First-principles data

At the r2SCAN+rVV10 level, BiSe2 (No. 12) (evaluated at temperature T = 600 K) shows a cubic anharmonic force as a percentage of the harmonic force at classical thermal displacements of 28, a Γ_4ph as a percentage of Γ_total for heat-carrying phonons of 16 and a Wigner coherence term as a percentage of total κL of 16.